r²SCAN run on HfPtSi in Pnma, (010) surface, 7.8 Å film finished: mean distance to the nearest neighbour = 2.512 Å, distance between the film's outermost nuclei = 6.190 Å, shortest distance between two atoms = 2.348 Å
r²SCAN run on TaVRu2(110) surface in P4/mmm, 4.1 Å thin film finished: mean distance to the nearest neighbour = 2.537 Å, distance between the film's outermost nuclei = 2.118 Å, shortest distance between two atoms = 2.497 Å
GGA-PBEsol run on Ni2Ag3(100) surface in C2/m, 7.6 Å thin film finished: mean distance to the nearest neighbour = 2.571 Å, distance between the film's outermost nuclei = 6.290 Å, shortest distance between two atoms = 2.498 Å
GGA-PBEsol run on SnBiSbTe4, sheet finished: mean distance to the nearest neighbour = 2.998 Å, height between the outermost atoms = 11.23 Å, lattice constant a = 4.304 Å, lattice constant b = 7.460 Å, mean distance from Sn to its 3 nearest neighbours = 2.941 Å
GGA-PBE run on orthorhombic Bi2Se3(001) surface in Pnma, 11.4 Å thin film finished: mean distance to the nearest neighbour = 2.735 Å, distance between the film's outermost nuclei = 10.78 Å, shortest distance between two atoms = 2.710 Å
GGA-PBEsol run on Hf2TaC3(10-10) surface in P-3m1, 5.6 Å thin film finished: mean distance to the nearest neighbour = 2.096 Å, distance between the film's outermost nuclei = 4.296 Å, shortest distance between two atoms = 2.038 Å
GGA-PBEsol run on Cd5S2SeTe2 in R3m, (11-20) surface, 8.7 Å film finished: mean distance to the nearest neighbour = 2.593 Å, distance between the film's outermost nuclei = 7.655 Å, shortest distance between two atoms = 2.463 Å
GGA-PBEsol run on Mn2FeGe(100) surface in Ama2, 6.2 Å thin film (remark: doubtful) finished: mean distance to the nearest neighbour = 2.440 Å, distance between the film's outermost nuclei = 4.585 Å, shortest distance between two atoms = 2.401 Å